DFT results

crystal	space group	system	method	remark	result
IrF6 adsorbed on Ir(111)	-	-	optB88-vdW//rev-vdW-DF2	the same calculation in rev-vdW-DF2 missed its lab check on binding energies	harmonic-oscillator adsorption free energy at 10 Pa, 200 °C -1.30 eV; harmonic-oscillator adsorption free energy at 10 Pa, 300 °C -1.06 eV; harmonic-oscillator adsorption free energy at 10 Pa, 400 °C -0.82 eV
Mo adatom at a close-packed step on Mo(110) with In at alternate step-edge sites	-	-	r²SCAN+rVV10	this method missed its lab check on metal adatoms; the slab's magnetism may be an artefact; the added element's arrangement is assumed; one such structure, met by chance	adsorption energy relative to the gas-phase atom after incorporation into or restructuring of the surface -5.824 eV
removal of a neutral NiPr2 fragment from GeH3(NiPr2)⁺ in vacuum to leave GeH3⁺	-	-	ωB97M-V//ωB97X-D3(BJ)	not checked against measurements	dissociation energy D_0 3.47 eV
bare Ru(0001)	-	surface Ru atom (bonded to 9 Ru, and to O of the adsorbate; 0.1 Å above the adsorbate-free surface's top heavy atom; one of 4 alike) beside reacted O2 (split into 2 × O (on Ru)), coverage 0.99 per nm²	r²SCAN on r²SCAN+rVV10 geometries	other products may be lower	net Bader charge of the ruthenium atom in the ground state 0.23 e; Bader charge on Ru in the core-hole state, including the charge of the hole -0.08 e; peak-to-peak variation of the initial-state ruthenium 3d5/2 shift among like atoms 0.07 eV
one additional Zn atom in an amorphous borosilicate network with four B atoms per 15 Si atoms	-	net charge +2, mean of per-cell minimum-energy sites	DFT-r2SCAN	the glass is a bond-switching model	q_Bader(Zn) 1.42 e; total spin magnetic moment 0 μB
hydroxylated monoclinic HfO2(-111) with 2.3 terminal and 2.3 bridging OH per nm², after adsorption of 3.1 HF per nm²	-	removal of one surface atom as H2O(g), surface area of 1.31 nm² per cell	HSE06//r²SCAN+rVV10	not checked against measurements; an upper bound	minimum removal energy over the sites sampled, any ligands coming from the surface 0.84 eV
a-InGaZnO4	-	In atom (bonded to 6 O; 3.03 Å from the defect) at interstitial H (charge +1; as a hydroxyl; nearest metals In at 2.4 Å, In at 2.6 Å, Ga at 2.9 Å, In at 3.0 Å and Ga at 3.1 Å)	LAK on r²SCAN geometries	such values missed their lab check, which had only other elements; a learned potential made the glass	quadrupole coupling constant C_Q of ¹¹⁵In 95 MHz
(OH + H)/Ge(100)-(2×1) with one pair on every dimer and all pairs oriented alike along the row	-	band of the rock of CH2 bonded to C and N (mixed with the rock of CH3 bonded to C; rock of CH3 bonded to N; the higher in wavenumber of 2 such; 2 modes per cell) at the reacting site after the step O-H* + Hf(NEtMe)4 → O-Hf(NEtMe)3* + HNEtMe, in-plane cell area of 1.3 nm²	r²SCAN+rVV10	the product may have lower forms	minimum harmonic wavenumber among the band's modes 1159 cm⁻¹; ω_harm (highest mode of the band) 1164 cm⁻¹
Hf(NMe2)4 adsorbed on fluorinated β-Ga2O3(010), with 2.9 terminal F and 8.7 bridging F per nm²	-	not dissociated, surface concentration 0.73E14 cm-2	r²SCAN+rVV10	not checked against measurements; the surface is metastable, as it has a lower form; a bond of the surface opens	electronic adsorption energy ΔE_ads, exothermic negative -4.02 eV
AlN(0001) with 0.75 ML NH2 + 0.25 ML NH3 on the surface Al atoms	-	(ethylcyclopentadienyl)(pyrrolyl)ruthenium adsorbed, A = 1.00 nm² per cell	ωB97M-V//r²SCAN+rVV10	not checked against measurements; the polar slab has an unscreened field	molecular adsorption energy, E(surface + molecule) − E(surface) − E(molecule) -0.89 eV
diamond cubic Si	Fd-3m	vacancy of Si next to interstitial H, charge 0, spin 1/2, about Cs symmetry, nucleus: Si with 4 Si at 2.36 Å, 5.9 Å from the atom with the most spin, mean of 2 alike	r²SCAN on HSE06 geometries	-	Voronoi spin population of the atom 0.017 electrons
amorphous In-Ga-Zn-O (In:Ga:Zn = 2:2:1)	-	O atom (of a hydroxyl; neighbours Ga at 1.89 Å (which has 4 O), Zn at 2.15 Å (5 O); H at 0.967 Å; 0.97 Å from the defect) at interstitial H (charge +1; as a hydroxyl; nearest metals Ga at 2.3 Å, Zn at 2.6 Å, Ga at 2.9 Å, In at 3.1 Å and Ga at 3.2 Å), convolved with a 1 eV broadening function, energies calibrated on the observed peak of ZnO	LAK with a full core hole on r²SCAN geometries	such values missed their lab check; a learned potential made the glass; includes a lasting rearrangement of the glass	O K-edge absorption onset at a cross section of 0.25 Mb 533.30 eV; O K-edge XAS centroid (528–548 eV) 539.21 eV; E_peak (O K-edge XAS, peak 1 of 2) 535.8 eV; position of the 2nd of 2 oxygen K-edge absorption peaks 539.7 eV
zincblende gallium arsenide	-	Si_i center	DD-RSH-CAM	a lower state may be missing; a charge may not be stable; a further charge may be stable; this method missed its lab check	q_min (lowest stable charge state) -1 e
Re(0001)/w-GaN(0001)/Re(0001) junction in short circuit	-	8 cation planes thick, hcp Re strained to fit the film, abrupt single-domain model	PBEsol with a finer k-mesh on r²SCAN+rVV10 geometries	the same calculation in HSE06 missed its lab check; a band edge may be pinned at the Fermi level; in GaN, electron barriers came out too high and hole barriers too low	electron injection barrier at the electrode from which the polarization points away 0.14 eV; electron barrier Φe at the interface with positive bound polarization charge 0.97 eV; hole Schottky barrier height with polarization pointing away from the interface 1.75 eV; hole SBH at the interface on the head side of the polarization vector 0.92 eV
charge-compensated Gd-doped tetragonal Hf0.5Zr0.5O2 (P42/nmc) with Gd on 6.25% of cation sites and vacancies on 1.56% of O sites	-	lattice-matched to the polar phase's (111) plane under 0% biaxial strain, own minimum-energy orientation, cation disorder from a single Hf15Zr15Gd2O63 SQS	r²SCAN+rVV10	the tetragonal cell is distorted, and is tetragonal only on average	crystal density 8.255 g/cm3; effective infrared-active mode frequency 233 cm⁻¹
a free-standing (100) film of 6 cation layers cut from antipolar orthorhombic (Pbca) ZrO2	-	indexed on a 10.1 × 5.3 × 5.1 Å cell, with 4 H2O taken up on each face per 27 Å² cell	HSE06 on r²SCAN+rVV10 geometries	the same calculation in r2SCAN+rVV10 missed its lab check	γ_surf (mean of both faces, relative to the crystal and free H2O at 0 K) -0.64 J/m²; integral adsorption energy per H2O, starting from the uncovered film (negative for exothermic uptake) -1.000 eV